Computed values

CsIr4Al3Ge (space group P4/nmm) was studied in r2SCAN+rVV10, where its net moment equals 0.00 μB per atom. Within DFT (r2SCAN), La2LuGa4AlO12 (space group Ibca, #73) is found to have a net moment of 0.00 μB per atom. Pt2NiGa (space group I4/mmm, #139) was studied in DFT (r2SCAN) (remark: the magnetic order is undecided), where its net moment equals 0.00 μB per atom. LiNO3 (space group R-3, #148) was studied in r2SCAN+rVV10, where its net moment equals 0.00 μB per atom. Mo2MnC2 (space group Cmcm, #63) was studied in DFT (r2SCAN), where its net moment equals 0.00 μB per atom. Within DFT (r2SCAN), HfZn2Al (space group P4/mmm, #123) is found to have a net moment of 0.00 μB per atom. Cu16Zn8Sn7AsPTe7Se24 (space group Cm, #8) was studied in HSEsol, where its net moment equals 0.00 μB per atom. Ba2Ca6Rh (space group Fm-3m) was studied in r2SCAN+rVV10 (remark: the magnetic order is undecided), where its net moment equals 0.00 μB per atom. Co4Ge (space group P213, #198) was studied in DFT (r2SCAN), where its net moment equals 1.36 μB per atom. Within r2SCAN+rVV10, AlB (space group R3m, #160) is found to have a net moment of 0.00 μB per atom. Zn4Se3S (space group P-43m) was studied in hybrid DFT (HSE06), where its net moment equals 0.00 μB per atom. BaSrPd2B2N2 (space group P4/nmm, #129) was studied in DFT (r2SCAN), where its net moment equals 0.00 μB per atom.